compound & space group & method & density of states within about 0.2 eV of the Fermi level [states/eV per atom] \\
\hline
SnGe3 & R3m & r²SCAN & 0.035 \\